First-principles data

NaBiTe2 (space group Fd-3m) / hybrid DFT (HSE06) / theoretical band gap 1.77 eV
hexagonal NaW₃Te₃ (space group P6₃/m, no. 176) / r2SCAN+rVV10 / volume 24.6 Å³ per atom